DFT results

PBE gives a (100)-oriented surface of PtNiAl2 [P21] (4.7 Å film) (remark: doubtful: it includes the strain energy of another functional's geometry) a surface energy γ of 1.50 J/m2. HSEsol predicts that a (100)-oriented surface of Ag2HgSiTe4 [I-42m] (9.4 Å film) has an IP of 5.69 eV. PBEsol gives Mn on the Si site (MnSi) (site 4 of 6) in Si6Ge5Sn [P3m1] (1 in 18) a net μ_spin per cell of 3 μ_B and a maximum local spin moment of 3.011 μ_B. PET-OMat-S (machine-learned potential) gives IrPtSi2 [Pmn21] a K_0 of 202 GPa. When undoped HfO2 (monoclinic, P21/c) is measured, the band gap is 5.7 eV. PBEsol predicts that a neutral O vacancy (VO) in HfO2 [P42/nmc] (under +3% of biaxial strain in the (001) plane, 24-atom cell) has a calculated widest DOS gap near the Fermi level E_F of 2.501 eV and a calculated energy of the lowest unoccupied state relative to the highest occupied state of 1.247 eV. PET-OMat-S (machine-learned potential) gives P substituting for S in Mg2SSe [I-4m2] (1 in 8) an energy of substitution of 2.85 eV. CHGNet 0.3.0 (machine-learned potential) gives the (001) surface of B20 CoSi [P213] (8.9 Å film) a surface energy γ of 0.94 J/m2. When PbI2 (P-3m1) is measured, the band gap is 2.3 eV (hexagonal, 300 K, direct). LDA predicts that 2H-PbI2 [P-3m1] has a calculated band gap of 1.98 eV. LDA gives a two-dimensional (2D) nanosheet of CdCl2-type NiCl2 (4 layers) an IP of 6.54 eV. PBEsol gives SnSi2Ge3 [P3m1] a Hill shear modulus of 43.16 GPa, a Young's modulus E in the Hill approximation of 107.0 GPa, an elastic stiffness coefficient c11 of 128.9 GPa, an elastic stiffness coefficient c12 of 40.67 GPa, an elastic stiffness coefficient c13 of 33.14 GPa and an elastic stiffness coefficient c33 of 145.9 GPa. PBEsol gives Sn substituting for Fe in B2 CoFe [Pm-3m] (1 in 16) (remark: doubtful) a near-Fermi-level density of states (DOS, window half-width ≈ 0.4 eV) of 0.752 states/eV per atom and a spin polarization P close to the Fermi level of -54.18 %. PBEsol predicts that TaNbP4 [Cm] has a K_0 of 172 GPa. HSE06@PBE gives ordered CdGe0.5Si0.5O3 [R3] a calculated band gap of 3.67 eV. rev-vdW-DF2 gives a neutral Ge-on-Sn antisite in SnGeO2 [P4/nmm] (under -0.75% of biaxial strain in the (001) plane, 32-atom cell, from the pure elements) an energy of formation of 0.38 eV. Experiment gives TiSi2 (Fddd) a work function of 3.95 eV. PBEsol predicts that a (100)-oriented surface of C54 TiSi2 (6.0 Å film) has an E_vac − E_F of 4.01 eV. vdW-DF gives Cd on the Al site (CdAl) (next to 2 As and 2 Sb) in Ga3Al3As2Sb4 [P1] (1 in 6) (remark: doubtful: it includes the strain energy of another functional's geometry) an energy of substitution of 1.04 eV. PBE predicts that MgZnF4 [Cmmm] has a length of lattice vector a of 6.702 Å, a b of 6.728 Å, a unit cell dimension c of 3.136 Å, a density of 3.891 g/cc, a mean NN distance of 2.028 Å and a minimum atomic pair distance r_min of 2.016 Å. PBE gives Sb on the Si site (SbSi) (site 3 of 3) in ordered SnGe0.5Si1.5N4 [Pm] (1 in 6) an energy of substitution of 4.86 eV. HSE06@PBE predicts that the (11-20) surface of MgCdTe2 [R3m] (4.6 Å film) has an EA of 3.03 eV. PBE+D3 predicts that Hg2PBr [R3m] has a near-Fermi-level density of states (DOS, window half-width ≈ 0.2 eV) of 0.119 states/eV per atom. PBE gives RhCoAl2 [P4/mmm] a near-Fermi-level density of states (DOS, window half-width ≈ 0.2 eV) of 0.336 states/eV per atom, a mean Fermi speed of 3.739 10⁵ m/s, a spin polarization P close to the Fermi level of 29.65 %, a Hill shear modulus of 107.5 GPa, a Young's modulus E in the Hill approximation of 270.2 GPa and an elastic stiffness coefficient c11 of 297.2 GPa. r2SCAN predicts that C on the N site (CN) in ZrN [P63/mmc] (25% C) has a near-Fermi-level density of states (DOS, window half-width ≈ 0.4 eV) of 0.261 states/eV per atom. rVV10 predicts that a neutral Sn antisite on the Se site (SnSe) (next to 3 Ge) in ordered Sn0.25Ge0.75S0.25Se0.75 [Pm] (32-atom cell) has a mean outward displacement of first-shell atoms from the defect site of 0.172 Å and a maximum host-atom displacement Δr_max of 0.281 Å. PBE predicts that a neutral Be vacancy (VBe) in alpha-BeSO4 (30-atom cell, from the pure elements) (remark: doubtful: it includes the strain energy of another functional's geometry) has an energy of formation of 9.12 eV. PBEsol gives the (11-20) surface of 3R-CaSi2 [R-3m] (3.8 Å film) a surface energy γ of 1.02 J/m2. As measured, bulk CdS (zincblende, F-43m) has a band gap of 2.4 eV (300 K, direct). HSE06@PBE gives a (110)-oriented surface of zinc blende CdS (10.3 Å film) a calculated E_g (direct) of 2.468 eV. r2SCAN predicts that a (010)-oriented surface of NiGe [Pmmn] (5.0 Å film) has an E_vac − E_F of 4.41 eV. PBEsol predicts that TiNbO4 [Cmmm] has a volume per atom of 11.0 Å³ per atom. MS2 gives K2AgVS4 [Fddd] a calculated band gap of 1.64 eV. Experiment gives Al0.5In0.5N (alloy, wurtzite, P63mc) an optical gap of 2.56 eV (film, sputtered on sapphire, degenerate n-type 10^20-10^21 cm-3, Burstein-Moss shifted). HSE06@PBE gives a (11-20)-oriented surface of ordered Al0.5In0.5N [R3m] (8.2 Å film) a calculated band gap of 1.88 eV. HSE06 predicts that a (11-20) thin film of InGaNAs (about 8 Å thick (on the ordered crystal's own axes), with P for the outermost As) has an EA of 4.44 eV. PBEsol gives the (110) surface of fluorite-type Al2Cu [Fm-3m] (4.0 Å film) a mean NN distance of 2.457 Å, an extent of the slab's atomic coordinates along the surface normal of 2.084 Å and a minimum atomic pair distance r_min of 2.457 Å.